[HSE06-D3//r2SCAN+rVV10] Cl2 adsorbed on bare Si0.5Ge0.5(100), with buckled dimers (p(2×2)), coverage 0.82 per nm², reacted: split into 2 × Cl (on Si), 1 Cl-Cl bond opened (remark: the same calculation in r2SCAN+rVV10 missed its lab check; one random arrangement of the alloy): reactive adsorption energy from the gas (negative if exothermic) = -5.09 eV